Calculated properties

According to HISS, BaCd₂Ge₂ (Fmmm) has a theoretical Eg of 0.00 eV.

At the HSE06 hybrid DFT level, SnSiGe₂ (Pmm2) (at 4.5 GPa) shows a theoretical Eg of 0.32 eV.